Simulation summary

formula & symmetry & functional & elastic constant C44 [GPa] & Poisson's ratio (Voigt–Reuss–Hill average) & aggregate compressional wave velocity V_P [km/s] & S-wave velocity of the polycrystalline material [km/s] & Debye temperature Θ_D from the average sound velocity [K] \\
\hline
PtNiCu intermetallic & P3m1, no. 156 & MACE-MPA-0 (machine-learned potential) & 59.45 & 0.329 & 4.601 & 2.325 & 329.1 \\